DFT results

monoclinic ordered CdSnAs1.5P0.5 in #5, calculated at 300 K
functional: r²SCAN+rVV10
frequency ω at which the normalized cumulative κ_L of 100 nm grains reaches 50%: 43 cm-1
frequency ω at which the normalized cumulative κ_L of 100 nm grains reaches 90%: 108 cm-1

cubic Zn2Ge3O8 in #212, O 1s core level, reference: IrO2, in space group 136
functional: r2SCAN meta-GGA
core-level-to-VBM binding energy difference: 528.65 eV
BE shift: -1.35 eV
ΔBE (initial-state contribution): -3.23 eV
core-level shift due to final-state effects: 1.88 eV

Cd2Si2As3P in C2
functional: r2SCAN meta-GGA
highest infrared-active longitudinal optical mode frequency: 467 cm-1

La2SF4 in R-3m, at 300 K
functional: r2SCAN meta-GGA
phonon frequency at which cumulative κ_lat reaches 50% of the total: 62 cm-1
phonon frequency at which cumulative κ_lat reaches 90% of the total: 154 cm-1